Simulation summary

Task: estimate the DFT (PBEsol) result for a substitutional Ga impurity at the Si site (Ga_Si) (next to 3 Ge, 3 Mo, 2 Si and 1 Ta) in TaMo3Ge4Si4 (Pm) (with 12.5% gallium).
Answer: DOS within ~0.4 eV of EF 0.311 states/eV per atom

Task: estimate the r2SCAN+rVV10 result for a substitutional Ni impurity at the Cu site (Ni_Cu) in MgCu2In (P63/mmc) (sublattice concentration 1/12).
Answer: DOS within ~0.4 eV of EF 0.294 states/eV per atom

Q: What does hybrid DFT (HSE06) give for La2Pt3AgGe4 (C222)?
A: The DOS within ~0.4 eV of EF is 0.353 states/eV per atom.

Q: What does DFT (PBEsol) give for SrAg2BiF8 (P-1) (remark: doubtful: the average over energy may be far from the value at the Fermi level itself, and can even change the other way)?
A: The DOS within ~0.4 eV of EF is 0.474 states/eV per atom.